formula	space group	system	method	result
HfTiNbCu	P4mm, #99	at the lattice parameters of HfTiNbAu	WC	near-Fermi-level density of states (DOS, window half-width ≈ 0.2 eV) 1.250 states/eV per atom; ⟨vF⟩ 3.085 10⁵ m/s
SnZr3SSe7	P3m1	-	LDA	formation enthalpy -1.1 eV/atom